Calculated properties

r2SCAN predicts that RuRh2Co2 (P3m1) has a heat of formation of 0.08 eV atom⁻¹.
SevenNet-l3i5 (machine-learned potential) predicts that nitrogen at the oxygen position ($\mathrm{N_{O}}$) (next to 2 Cd, 1 Ga and 1 In) in CdInGaO$_{4}$ (cadmium indium gallium oxide) (Cm) (substituted fraction x = 1/16) has a substitution energy E$_{sub}$ of 4.22 eV.
LDA gives CsKTi2O12I2 (C2) (remark: doubtful: it includes the strain energy of another functional's geometry) a ΔH$_{mix}$ relative to CsTiO$_{6}$I (P312) and KTiO$_{6}$I (P312) of 10.34 meV per atom.
r2SCAN predicts that Sc$_{2}$GaAlN$_{4}$ (scandium gallium aluminum nitride) (P1) has a volume of 10.2 Å3/atom.
PBEsol predicts that the (11$\bar{2}$0) surface plane of PdNiF$_{6}$ (palladium nickel fluoride) (R$\bar{3}$) (12.3 Å thick film) has a surface energy per unit area of 0.77 J m-2.
HSE06 gives the (11$\bar{2}$0) surface plane of Ag$_{4}$CuIn$_{3}$ intermetallic (P3m1) (6.1 Å thick film) a density of states within about 0.2 eV of the Fermi energy of 0.336 states/eV per atom.
B3LYP predicts that a neutral Al-on-Sc antisite (site 2 of 2) in ScAl2N3 (Cm) (36-atom cell) has a computed maximum bandgap in the neighbourhood of the Fermi energy of 5.317 eV and a computed HOMO-LUMO gap of 5.317 eV.
HSE06 gives Sr$_{2}$PbZr$_{3}$F$_{18}$ (strontium lead zirconium fluoride) (Immm) (remark: doubtful: it includes the strain energy of another functional's geometry) a ΔH$_{mix}$ relative to SrZrF$_{6}$ (Fm$\bar{3}$m) and PbZrF$_{6}$ (Fm$\bar{3}$m) of 0.178 meV per atom.
vdW-DF-C09 gives the (001) surface plane of BaAgInP$_{2}$ (barium silver indium phosphide) (C2/m) (9.1 Å thick film) (remark: doubtful: it includes the strain energy of another functional's geometry) a surface energy per unit area of 0.46 J m-2.
PBEsol predicts that LiCeCu$_{2}$P$_{2}$ (lithium cerium copper phosphide) (P$\bar{3}$m1) has a spin polarization around the Fermi energy of 80.97 % and a maximum site-projected spin moment of 0.639 Bohr magnetons.
rVV10 gives the neutral antimony self-interstitial ($\mathrm{Sb_{i}}$) in Sb$_{8}$Te$_{3}$ (C2/m) (33 atoms per supercell) a density of states within about 0.4 eV of the Fermi energy of 0.333 states/eV per atom.
HSE06 predicts that FePt$_{4}$Pd$_{4}$ intermetallic (I4/mmm) has a net magnetic moment μ of 0.79 Bohr magnetons per atom.
rev-vdW-DF2 predicts that TaGaOBr2Cl2 (P1) has a directionally averaged hole effective mass (harmonic mean) of 0.718 m₀ and a ΔH$_{mix}$ relative to TaGaOCl$_{4}$ (C2) and TaGaOBr$_{4}$ (C2) of 3.640 meV per atom.
DSH gives AlAs$_{5}$Ga$_{7}$P$_{3}$ (Cm) a computed maximum bandgap in the neighbourhood of the Fermi energy of 1.949 eV and a computed HOMO-LUMO gap of 1.949 eV.
PET-OMat-S (machine-learned potential) predicts that the (100) surface of Zr2Te (C2/m) (7.6 Å film) has a surface energy per unit area of 0.68 J m-2.
r2SCAN+rVV10 gives germanium at the aluminum position ($\mathrm{Ge_{Al}}$) in La$_{2}$FeAlO$_{6}$ (lanthanum iron aluminum oxide) (C2/m) (substituted fraction x = 1/4) (remark: not the ground state) a total magnetic moment per cell of 19 Bohr magnetons and a maximum site-projected spin moment of 3.952 Bohr magnetons.